[HSE06] ScTiIr, (001) film, about 8 Å thick (on the ordered crystal's own axes), with Y for the outermost Sc: total magnetic moment per atom = 0.20 μB/atom
[PBEsol] copper(II) metavanadate (CuV2O6) (space group P-1), (110) slab, t_film = 9.6 Å: CBM depth below vacuum = 7.44 eV
[r2SCAN] Ti5FeN6 (space group C2/m), neutral antisite iron on the titanium sublattice (Fe_Ti) (site 3 of 3), supercell of 36 atoms (remark: not the ground state): mean outward relaxation of the nearest neighbours around the defect = 0.055 angstrom, largest displacement of a host atom = 0.089 angstrom
[HSE06] CaMnF6 (space group C2/m), (010) surface, 14.3 Å film: theoretical E_g = 3.96 eV
[r2SCAN] WPd2 (space group I4/mmm): density of states within about 0.4 eV of the Fermi energy = 0.652 states/eV per atom
[HSE06] Mg3YPd4 (space group P4/mmm), neutral vacant magnesium site (Va_Mg) (site 3 of 3), relative to the pure elements, supercell of 32 atoms (remark: doubtful: it includes the strain energy of another functional's geometry): formation energy = 2.62 eV
[r2SCAN] Ba2SiSe2S2 (space group P21/m) (remark: doubtful): reciprocal of the direction-averaged inverse hole effective mass = 0.540 m₀
[SG4] Sc4Sb3Te (space group Cmmm) (remark: doubtful: it includes the strain energy of another functional's geometry): formation energy = -1.04 eV atom⁻¹
[r2SCAN+rVV10] Mg2ZnSn5O8 (space group Pmm2): a-axis lattice constant = 5.452 angstrom, unit-cell edge length b = 5.456 angstrom, c-axis length = 8.840 angstrom
[r2SCAN] Mo3Si4 (space group I4/mmm), neutral Mo vacancy (10-fold site), 35-atom cell: mean outward relaxation of the nearest neighbours around the defect = -0.044 angstrom, largest displacement of a host atom = 0.072 angstrom
[r2SCAN] purple plague (AuAl2) (space group Fm-3m), Mn substituting for Al, 1 in 16: density of states within about 0.4 eV of the Fermi energy = 0.312 states/eV per atom, spin polarization near the Fermi level = -1.50 %, net μ_spin per cell = 4.013 μ_B, maximum local spin moment = 4.134 μ_B
[optPBE-vdW] PdAu14In (space group Amm2), neutral vacant gold site (Va_Au) (site 2 of 7), relative to the pure elements, supercell of 32 atoms (remark: doubtful: it includes the strain energy of another functional's geometry): formation energy = 0.27 eV
[SevenNet-0 (machine-learned potential)] Nb9AlB17 (space group Cm), middle dopant pair: pair interaction energy E_int (negative values indicate attraction) = -0.616 eV
[r2SCAN+rVV10] Nb2WAlC2 (space group P3m1), chromium replacing tungsten (Cr_W) (3-fold site), 1-in-8 replacement (remark: doubtful: the cells may differ in a second way, such as a distortion that only some of them made, so their differences needn't come from the stated change): substitution energy = 0.09 eV
[HSE06] Mg2CdAg3Cu2 (space group C222): theoretical E_g = 0.00 eV
[WC] LaY2Fe9 (space group R-3m), neutral antisite iron on the yttrium sublattice (Fe_Y), supercell of 36 atoms: density of states within about 0.4 eV of the Fermi energy = 1.024 states/eV per atom, spin polarization near the Fermi level = -27.07 %, net μ_spin per cell = 55.88 μ_B, maximum local spin moment = 2.850 μ_B